1. NaAuS2 (Pmmm): r2SCAN calculated density 5.181 g/cm³, mean nearest-neighbor separation 2.550 Å, cell length a 3.440 Å, lattice constant b 4.062 Å, c-axis length 6.516 Å, avg. NN distance at the Na site (14 neighbors) 3.377 Å
2. Sr4BrCl7 (#215): r2SCAN calculated density 3.217 g/cm³, mean nearest-neighbor separation 3.038 Å, cell length a 7.049 Å, mean bond length at the Cl site for 4-fold coordination 3.046 Å, mean bond length at the Br site for 4-fold coordination 3.096 Å
3. Au3AlRh2S6 (C2/m): r2SCAN calculated density 7.395 g/cm³, mean nearest-neighbor separation 2.317 Å, cell length a 6.119 Å, lattice constant b 10.61 Å, c-axis length 7.332 Å, β (conventional cell) 106.4 °
4. Si3Ge (Fm-3m): r2SCAN calculated density 4.189 g/cm³, mean nearest-neighbor separation 2.723 Å, cell length a 6.289 Å, avg. NN distance at the Si site (8 neighbors) 2.723 Å
5. NaScO2 (P63/mmc): r2SCAN calculated density 3.521 g/cm³, mean nearest-neighbor separation 2.210 Å, cell length a 3.155 Å, c-axis length 10.93 Å, avg. NN distance at the Na site (6 neighbors) 2.439 Å
6. Mg2Cd3Te5 (#44): r2SCAN calculated density 4.906 g/cm³, mean nearest-neighbor separation 2.814 Å, cell length a 4.616 Å, lattice constant b 23.03 Å, c-axis length 6.519 Å, avg. NN distance at the Mg site (4 neighbors) 2.801 Å
7. ZnCdMg2Se4 (#38): r2SCAN calculated density 4.330 g/cm³, mean nearest-neighbor separation 2.524 Å, cell length a 4.186 Å, lattice constant b 8.406 Å, c-axis length 11.82 Å, avg. NN distance at the Se site (4 neighbors) 2.567 Å
8. Co7Ti (#225): r2SCAN (remark: doubtful) calculated density 8.444 g/cm³, mean nearest-neighbor separation 2.520 Å, cell length a 7.128 Å, avg. NN distance at the Co site (12 neighbors) 2.520 Å
9. Hf3SiO8 (I-42m): HSE06 calculated density 9.075 g/cm³, mean nearest-neighbor separation 1.879 Å, cell length a 4.935 Å, c-axis length 10.39 Å, avg. NN distance at the Si site (4 neighbors) 1.660 Å
10. GaInSbAs (#9): r2SCAN calculated density 5.553 g/cm³, mean nearest-neighbor separation 2.566 Å, cell length a 8.671 Å, lattice constant b 8.670 Å, c-axis length 7.424 Å, β (conventional cell) 125.2 °
11. Hg4ZnMgSe4Te2 (#8), at 8 GPa: r2SCAN calculated density 8.211 g/cm³, mean nearest-neighbor separation 2.494 Å, shortest Zn–X distance (X in the first shell) 2.374 Å, longest center-to-vertex distance in the Zn coordination polyhedron 2.553 Å, relative volume variation -16.82 %
12. Al4NP2Sb (#115): r2SCAN calculated density 3.321 g/cm³, mean nearest-neighbor separation 2.269 Å, cell length a 3.823 Å, c-axis length 10.46 Å, avg. NN distance at the Al site (4 neighbors) 2.334 Å
13. Sc2SeI4 (#139): r2SCAN calculated density 5.271 g/cm³, mean nearest-neighbor separation 3.079 Å, cell length a 7.701 Å, c-axis length 7.186 Å, avg. NN distance at the Sc site (8 neighbors) 3.274 Å
14. Zn2Rb2OSe2 (#12): HSE06 calculated density 4.601 g/cm³, mean nearest-neighbor separation 2.380 Å, cell length a 12.38 Å, lattice constant b 4.100 Å, c-axis length 7.899 Å, β (conventional cell) 121.1 °
15. Zn2NiCu (#123): r2SCAN calculated density 8.732 g/cm³, mean nearest-neighbor separation 2.511 Å, cell length a 2.670 Å, c-axis length 6.750 Å, avg. NN distance at the Cu site (12 neighbors) 2.607 Å
16. InScCu2O2Te2 (P4mm): r2SCAN calculated density 6.697 g/cm³, mean nearest-neighbor separation 2.369 Å, cell length a 3.860 Å, c-axis length 9.555 Å, avg. NN distance at the In site (4 neighbors) 2.263 Å
17. LiH (#160): r2SCAN calculated density 0.805 g/cm³, mean nearest-neighbor separation 1.997 Å, cell length a 2.787 Å, c-axis length 14.62 Å, avg. NN distance at the Li site (6 neighbors) 2.019 Å; vs experiment: LiH (fcc, Fm-3m): density 0.775 g/cm³
18. fluorite-type BaF2, -1% biaxial strain in the (001) plane: PBEsol calculated density 5.107 g/cm³, mean nearest-neighbor separation 2.646 Å, shortest F–X distance (X in the first shell) 2.646 Å, longest center-to-vertex distance in the F coordination polyhedron 2.646 Å, strain component in the direction normal to (001) 0.954 %; vs experiment: unstrained BaF2 (Fm-3m): density 4.83 g/cm³ (293 K)
19. Ta3Co3Rh2 (Amm2): r2SCAN calculated density 13.87 g/cm³, mean nearest-neighbor separation 2.560 Å, cell length a 3.899 Å, lattice constant b 7.960 Å, c-axis length 7.139 Å, mean bond length at the Rh site for 12-fold coordination 2.705 Å
20. SrZn2Ga3 (P6/mmm): r2SCAN calculated density 6.053 g/cm³, mean nearest-neighbor separation 2.758 Å, cell length a 5.714 Å, c-axis length 4.147 Å, avg. NN distance at the Zn site (6 neighbors) 2.650 Å
21. Li2BrClF8 (#81): r2SCAN calculated density 2.640 g/cm³, mean nearest-neighbor separation 1.848 Å, cell length a 6.324 Å, c-axis length 4.422 Å, mean bond length at the Br site for 4-fold coordination 1.908 Å, mean bond length at the Cl site for 4-fold coordination 1.815 Å
22. AlFe6Ge (#123): r2SCAN calculated density 7.421 g/cm³, mean nearest-neighbor separation 2.580 Å, cell length a 3.649 Å, c-axis length 7.305 Å, avg. NN distance at the Al site (12 neighbors) 2.582 Å
23. Ca4RbP2As (#123): HSE06 calculated density 2.287 g/cm³, mean nearest-neighbor separation 3.019 Å, cell length a 5.008 Å, c-axis length 11.08 Å, avg. NN distance at the Ca site (4 neighbors) 2.941 Å
24. Mg3HgS4 (P-43m), +2% biaxial strain in the (110) plane: r2SCAN calculated density 3.481 g/cm³, mean nearest-neighbor separation 2.477 Å, shortest S–X distance (X in the first shell) 2.462 Å, longest center-to-vertex distance in the S coordination polyhedron 2.584 Å, strain component in the direction normal to (110) -1.764 %
25. IrAuO2 (#194): r2SCAN calculated density 13.15 g/cm³, mean nearest-neighbor separation 2.071 Å, cell length a 3.188 Å, c-axis length 12.08 Å, avg. NN distance at the Ir site (6 neighbors) 2.071 Å
26. Ti3S2Se2Te2 (#156): r²SCAN+D3(BJ) calculated density 5.049 g/cm³, mean nearest-neighbor separation 2.534 Å, cell length a 3.557 Å, c-axis length 18.63 Å, avg. NN distance at the Ti site (6 neighbors) 2.577 Å
27. MnNbTe4 (#10): r²SCAN+rVV10 calculated density 6.577 g/cm³, mean nearest-neighbor separation 2.756 Å, cell length a 6.407 Å, lattice constant b 3.799 Å, c-axis length 6.828 Å, β (conventional cell) 90.49 °
28. NbTaV (#156): PBEsol calculated density 11.13 g/cm³, mean nearest-neighbor separation 2.732 Å, cell length a 4.479 Å, c-axis length 2.790 Å, avg. NN distance at the V site (14 neighbors) 2.944 Å
29. La4SeS3Cl4 (#6): r2SCAN calculated density 4.949 g/cm³, mean nearest-neighbor separation 2.927 Å, cell length a 7.501 Å, lattice constant b 4.315 Å, c-axis length 9.044 Å, β (conventional cell) 90.18 °
30. BaSrScTaO6 (Cm): r2SCAN calculated density 6.688 g/cm³, mean nearest-neighbor separation 2.141 Å, cell length a 9.982 Å, lattice constant b 5.771 Å, c-axis length 5.779 Å, β (conventional cell) 125.3 °
31. Rb2KTlBr4 (P2/m): HSE06 calculated density 3.801 g/cm³, mean nearest-neighbor separation 3.395 Å, cell length a 8.376 Å, lattice constant b 4.840 Å, c-axis length 8.387 Å, β (conventional cell) 109.4 °
32. AgPdRhTi (#47): r2SCAN calculated density 10.10 g/cm³, mean nearest-neighbor separation 2.682 Å, cell length a 3.633 Å, lattice constant b 3.946 Å, c-axis length 4.186 Å, avg. NN distance at the Ti site (12 neighbors) 2.777 Å